When a single oxygen vacancy with 2 extra H near the amorphous SiO2/amorphous InGaZnO4 heterointerface (model 2) (2.3 Å into the amorphous InGaZnO4 from interface 1) is calculated with TASK (remark: one site in one model; one charge is only metastable; the glass itself may hold the carrier; the passivant doesn't stay bonded at the defect; the defect moves or rebonds away from this site; an unsure charge correction; its depth differs with its charge; the same calculation in HSE06 missed its lab check), the +4/+2 CTL referenced to the VBM of amorphous InGaZnO4 is 2.55 eV.
When an O vacancy with 2 N in place of 2 O beside it near the interface of amorphous Al2O3 on amorphous InGaZnO4 (0.7 Å into the amorphous InGaZnO4 from interface 2) is calculated with TASK (remark: one site in one model; a metastable level in HSE06; the glass itself may hold the carrier; includes a wider rearrangement of the stack; an unsure charge correction; the same calculation in HSE06 missed its lab check), the +4/+3 CTL referenced to the VBM of amorphous InGaZnO4 is 1.52 eV.